According to ωB97M-V//r2SCAN+rVV10, the reaction O-H* + HBpin → O-B(pin)* + H2 (HBpin = pinacolborane) on amorphous Al₂O₃ with 7.2 OH/nm² (surface cell area 1.11 nm²) (remark: r2SCAN+rVV10 missed its lab check on barriers; a higher saddle may lie on the way; includes a surface proton's move; one patch of a glass that a learned potential made; other bonds change too; the slab has a lower form) has an E_TS − E_IS, with the adsorbed state as initial state (IS) of 1.06 eV.
At the r2SCAN+rVV10 level, the etch step *OH + *OH → *O + H2O(g) (H2O forming from OH and a neighbouring OH; once the site has reacted with 2 HF) on SrTiO₃(001) (tetragonal phase, SrO termination, no adsorbates) (1.21 nm² supercell) (remark: not checked against measurements; the initial surface may have a lower form) shows a kinetic barrier of 0.90 eV and a reverse activation energy from an intermediate of 0.17 eV.
At the optB88-vdW//r2SCAN+rVV10 level, the reaction Mo(CO)6 → Mo(CO)5* + CO on silicon (100) surface, 2×1 dimer reconstruction, with one chlorine atom on each dimer atom (surface cell area 1.18 nm²) (remark: r2SCAN+rVV10 missed its lab check on barriers) shows an E_TS − E_IS, with the adsorbed state as initial state (IS) of 1.47 eV and a ΔE‡ relative to the separated reactants of 1.04 eV.
At the r2SCAN+rVV10 level, the reaction NH2* + H* → NH3(g) (recombinative desorption) at two neighbouring top atoms (Ga-NH2 and Ga-H) on otherwise hydrogen-covered GaN(0001) surface (H coverage of 3/4 monolayer, surface supercell of 1.05 nm²) (remark: this method missed its lab check on barriers; the surface rearranged as it relaxed) shows a ΔE‡ of 1.62 eV, a reverse reaction barrier relative to the adsorbed product state of 0.45 eV and an overall energy barrier including desorption (largest rise from any state to a later one) of 2.86 eV.
According to ωB97M-V//r2SCAN+rVV10 with a CCSD(T) cluster correction, the reaction H(g) + Cl* → HCl(g) (abstraction by a radical) at a surface C atom at a step's edge on otherwise hydrogen-covered (0001) face of 4H-SiC with bilayer steps (H adsorbed on a neighbouring C atom, 2.62 nm² slab cell) (remark: r2SCAN+rVV10 missed its lab check on barriers) has a surface reaction barrier from the adsorbed reactant, E_act of 0.12 eV, a ΔE_TS with reactants at infinite separation as reference of 0.15 eV, a reverse reaction barrier relative to the adsorbed product state of 1.60 eV and an overall energy barrier including desorption (largest rise from any state to a later one) of 0.18 eV.
According to RPBE//r2SCAN+rVV10, the ligand transfer O* + SOCl2 → O-SOCl* + Cl*, which hands Cl to a top Si atom (originally bonded to 4 O) on amorphous SiO₂ with a free OH coverage of 1.4 per nm² (1.45 nm² supercell) (remark: not checked against measurements; one patch of a glass that a learned potential made; the barrier may be largely the molecule's release from another site; the site is in a strained three-membered ring; the surface is metastable, as it has a lower form) has a forward activation barrier starting from the adsorbed reactant of 1.73 eV, a saddle-point energy relative to the separated reactants of 1.85 eV, a backward reaction barrier of 1.99 eV and an overall activation barrier (maximum energy increase from any state to a subsequent one) of 1.85 eV.
At the r2SCAN+rVV10 level, the reaction Ru(tmm)(CO)3 → Ru(tmm)(CO)2* + CO (Ru(tmm)(CO)3 = tricarbonyl(trimethylenemethane)ruthenium) at a full inhibitor layer of butanethiol (bound by BuSH + OH* → C4H9S* + H2O; 3.8 per nm²), less one molecule per cell, on amorphous RuO₂ film on Ru(0001) bearing 3.8 OH/nm² (model of the native oxide on Ru) (surface cell area 1.57 nm²) (remark: not checked against measurements; a spectator ligand has slipped on or left its metal; an unconfirmed saddle; one patch of a glass that a learned potential made; the reference layer relaxed to a lower form) shows an E_TS − E_IS, with the adsorbed state as initial state (IS) of 2.60 eV.
According to ωB97M-V//r2SCAN+rVV10 with a CCSD(T) cluster correction, the reaction Cl* + H* → HCl(g) (recombinative desorption) at the two atoms of one dimer (Ge-Cl and Ge-H) on otherwise H-covered Si(001)-2×1 (2.36 nm² cell) (remark: r2SCAN+rVV10 missed its lab check on barriers; no saddle was found) has a ΔE‡ of 2.19 eV.
According to rev-vdW-DF2//r2SCAN+rVV10, the etch step CH2F2(g) → CH2F (on 1 Mg and 1 O) + F (on 1 Mg) (CH2F2 breaking its C-F bond) on (100) face of MgO with no preadsorbed species (cell area 1.41 nm²) (remark: not checked against measurements) has an E(TS) − E(adsorbed reactants) of 2.13 eV, a saddle-point energy relative to the separated-reactant asymptote of 1.82 eV, a ΔE‡_rev of 2.31 eV and an overall reaction barrier, taken as the greatest climb from any state to one after it of 2.13 eV.
At the rev-vdW-DF2//r2SCAN+rVV10 level, the reaction O-H* + Si2Cl6 → O-Si(SiCl3)Cl2* + HCl (first ligand exchange; SiCl3 = trichlorosilyl) on hydroxylated m-HfO₂(-111) with 2.3 terminal and 2.3 bridging OH groups per nm² (1.31 nm² supercell) (remark: r2SCAN+rVV10 missed its lab check on barriers; a higher saddle may lie on the way; the saddle may be that of another motion) shows an activation energy referenced to an intermediate of 0.75 eV, a ΔE_TS with reactants at infinite separation as reference of -1.01 eV, a reverse activation energy from an intermediate of 1.40 eV and an overall energy barrier including desorption (largest rise from any state to a later one) of 1.17 eV.
According to rev-vdW-DF2//r2SCAN+rVV10, the reaction C4H9* + NH3 → C4H10 + NH2* at a full inhibitor layer of butanethiol (bound by BuSH → C4H9* + S* + ½ H2; 2.7 per nm²) on clean W(110) surface (surface cell area 1.48 nm²) (remark: r2SCAN+rVV10 missed its lab check on layers' densities and losses; includes a rearrangement of the surface) has an E_TS − E_IS, with the adsorbed state as initial state (IS) of 0.96 eV.
According to rev-vdW-DF2//r2SCAN+rVV10, the reaction N-H* + HfCp(OMe)3 → N-Hf(C5H5)(OMe)2* + MeOH (HfCp(OMe)3 = (cyclopentadienyl)trimethoxohafnium) on AlN(0001) with 0.75 ML NH₂ + 0.25 ML NH₃ on the surface Al atoms (surface cell area 1.00 nm²) (remark: r2SCAN+rVV10 missed its lab check on barriers; a lower path may exist; the polar slab has an unscreened field) has an E_TS − E_IS, with the adsorbed state as initial state (IS) of 1.39 eV and a ΔE‡ relative to the separated reactants of 0.74 eV.
According to rev-vdW-DF2//r2SCAN+rVV10, the reaction OMe* → O* + CH3* (ligand's decomposition on a metal; following MeOH → OMe* + H) on Rh(111) clean surface (0.99 nm² supercell) (remark: its electronic state is in doubt; r2SCAN+rVV10's magnetism here may be an artefact) has a ΔE‡ of 1.37 eV and a backward reaction barrier of 1.33 eV.
According to RPBE//r2SCAN+rVV10, the reaction MeSH → SMe* + H* (by S-H scission, with the H going to the surface's N; MeSH = methanethiol) on clean TiN (100) facet (surface cell area 1.16 nm²) (remark: r2SCAN+rVV10 missed its lab check on barriers) has an E_TS − E_IS, with the adsorbed state as initial state (IS) of 0.35 eV and a ΔE‡ relative to the separated reactants of 0.31 eV.
According to RPBE//r2SCAN+rVV10, the reaction Mg(C5H5)2(g) → MgC5H5* + C5H5* (dissociative adsorption; MgC5H5 goes to the As atom and C5H5 to the Al atom) at two bonded surface atoms (bare Al and bare As) on clean AlAs(110) surface (1.36 nm² supercell) (remark: r2SCAN+rVV10 missed its lab check on barriers; the saddle covers only part of the step) has a surface reaction barrier from the adsorbed reactant, E_act of 0.23 eV and a ΔE_TS with reactants at infinite separation as reference of 0.26 eV.
At the rev-vdW-DF2//r2SCAN+rVV10 level, the etch step *TiF2 + HF(g) → *TiF2-F + H (on 1 O) (HF splitting its H-F bond) on (110)-oriented rutile TiO₂ whose fluorinated surface holds 5.2 terminal and 5.2 bridging F ligands per square nanometre (site with four Ti–O bonds (1.86, 1.90, 1.90, 2.02 Å) and two Ti–F bonds (1.97, 1.97 Å) on one Ti in the starting structure, 1.15 nm² per cell) (remark: not checked against measurements; sensitive to the slab's thickness; the surface is metastable, as it has a lower form) shows a forward activation barrier starting from the adsorbed reactant of 1.18 eV, a saddle-point energy relative to the separated reactants of 0.98 eV, a backward reaction barrier of 0.38 eV and an overall activation barrier (maximum energy increase from any state to a subsequent one) of 1.18 eV.
At the rev-vdW-DF2//r2SCAN+rVV10 level, the reaction Si-H* + RuO4 → Si-(RuO4·H)* on (0001)-oriented β-Si₃N₄ surface exposing 6.0 Si-H sites/nm² and 6.0 NH sites/nm² (surface cell area 1.50 nm²) (remark: r2SCAN+rVV10 missed its lab check on barriers; an electron probably moves on adsorption) shows an E_TS − E_IS, with the adsorbed state as initial state (IS) of 0.29 eV.
According to HSE06-D3(BJ)//r2SCAN+rVV10, the reaction Cl* + H* → HCl(g) (recombinative desorption) at neighbouring atoms of two dimers in one row (Si-Cl and Si-H) on hydrogen-covered Si(001)-(2×1) surface, apart from the reaction site, with one phosphorus atom in the nearest equivalent top-layer site that has no bond to the reaction site (P with no H attached, in-plane cell area 2.36 nm2) (remark: r2SCAN+rVV10 missed its lab check on barriers; a lower path may exist) has a ΔE‡ of 2.96 eV, a reverse reaction barrier relative to the adsorbed product state of 0.08 eV and an overall energy barrier including desorption (largest rise from any state to a later one) of 3.13 eV.
At the HSE06-D3(BJ)//r2SCAN+rVV10 level, the reaction Ge-H* + WF6 → Ge-WF5* + HF (ligand exchange on a hydrogen-ended surface) on dimerized Ge(100)-(2×1), θ(H) = 1 ML, one H on every dimer atom (1.28 nm² supercell) (remark: not checked against measurements) shows a surface reaction barrier from the adsorbed reactant, E_act of 1.64 eV, a ΔE_TS with reactants at infinite separation as reference of 1.23 eV, a reverse reaction barrier relative to the adsorbed product state of 0.89 eV and an overall energy barrier including desorption (largest rise from any state to a later one) of 1.64 eV.
At the RPBE//r2SCAN+rVV10 level, the reaction H2 → H* + H* on bare Cu(110) (1.08 nm² cell) (remark: r2SCAN+rVV10 missed its lab check on barriers) shows an E_TS − E_IS, with the adsorbed state as initial state (IS) of 0.55 eV and a ΔE‡ relative to the separated reactants of 0.74 eV.
At the RPBE//r2SCAN+rVV10 level, the etch step *NbBr3 + *Br → NbBr4(g) (the Nb is an adatom, and takes Br from the terrace) on Nb(110) with 3.3×10¹⁴ Br/cm² on its terrace (1.23 nm² supercell) (remark: not checked against measurements; a higher saddle may lie on the way; other bonds change too) shows a kinetic barrier of 0.41 eV and an activation energy of the reverse reaction, measured from the adsorbed products of 0.11 eV.
According to optB88-vdW//r2SCAN+rVV10, the reaction PhCOOH → C7H5O2* + H* (by O-H scission; PhCOOH = benzoic acid) on clean Ru(0001) surface (surface cell area 1.01 nm²) (remark: r2SCAN+rVV10 missed its lab check on barriers) has an E_TS − E_IS, with the adsorbed state as initial state (IS) of 0.51 eV and a ΔE‡ relative to the separated reactants of -2.07 eV.
According to HSE06-D3(BJ)//r2SCAN+rVV10, the reaction HfCp2Cl2 → Hf(C5H5)2Cl* + Cl* (HfCp2Cl2 = dichlorobis(cyclopentadienyl)hafnium) on amorphous Ta₂O₅ with 4.7 OH/nm² (surface cell area 1.27 nm²) (remark: r2SCAN+rVV10 missed its lab check on barriers; one patch of a glass that a learned potential made; the slab has a lower form) has an E_TS − E_IS, with the adsorbed state as initial state (IS) of 0.59 eV and a ΔE‡ relative to the separated reactants of -1.16 eV.
At the r2SCAN+rVV10 level, the reaction GeH4 → GeH3* + H* (dissociative adsorption) on Mo(110) clean surface (1.12 nm² supercell) (remark: this method missed its lab check on barriers; no saddle was found) shows an E_a (relative to the path's starting point) of 0.00 eV.
At the RPBE//r2SCAN+rVV10 level, the reaction Cl* + H* → HCl(g) (recombinative desorption) at the two atoms of one dimer (Ge-Cl and Ge-H) on otherwise clean Ge0.875Sn0.125(001)-2×1, strained to the lattice of Ge (−1.9%) (2.56 nm² cell) (remark: r2SCAN+rVV10 missed its lab check on barriers; one random arrangement of the alloy) shows a ΔE‡ of 1.40 eV, a reverse reaction barrier relative to the adsorbed product state of 0.12 eV and an overall energy barrier including desorption (largest rise from any state to a later one) of 1.40 eV.
At the HSE06-D3(BJ)//r2SCAN+rVV10 level, the ligand transfer F* + AlCl(CH3)2 → Cl* + AlF(CH3)2, which hands Cl to a top Ga atom (originally bonded to 3 F and 2 O; already with 1 Cl in place of as many F) on fluorinated β-Ga2O3(010), with 11.6 F per nm² (1.37 nm² cell) (remark: r2SCAN+rVV10 missed its lab check on barriers; a higher saddle may lie on the way; the surface is metastable, as it has a lower form) shows a forward activation barrier starting from the adsorbed reactant of 0.52 eV and a saddle-point energy relative to the separated reactants of -1.53 eV.
According to optB88-vdW//r2SCAN+rVV10, the reaction aniline → NHPh* + H* (by N-H scission) on hydroxylated m-ZrO₂(-111) with 4.5 × 10¹⁴ bridging OH/cm² (surface cell area 1.33 nm²) (remark: r2SCAN+rVV10 missed its lab check on barriers; includes a rearrangement of the surface) has an E_TS − E_IS, with the adsorbed state as initial state (IS) of 0.94 eV.
At the RPBE//r2SCAN+rVV10 level, the etch step HCl(g) → Cl (on 1 Mo) + H (on 2 Mo) (HCl splitting its H-Cl bond, starting over Mo and S) on monolayer MoS2, with one top S in 16 missing (1.40 nm² supercell) (remark: not checked against measurements) shows a forward activation barrier starting from the adsorbed reactant of 1.01 eV, a saddle-point energy relative to the separated reactants of 1.12 eV, a backward reaction barrier of 0.35 eV and an overall activation barrier (maximum energy increase from any state to a subsequent one) of 1.12 eV.
According to RPBE//r2SCAN+rVV10, the reaction Hacac → C5H7O2* + H* (by C-H scission, with further changes of bonds; Hacac = acetylacetone (enol)) on bare Pt(111) (1.07 nm² cell) (remark: r2SCAN+rVV10 missed its lab check on barriers; its electronic state is in doubt) has an E_TS − E_IS, with the adsorbed state as initial state (IS) of 0.82 eV and a ΔE‡ relative to the separated reactants of 1.38 eV.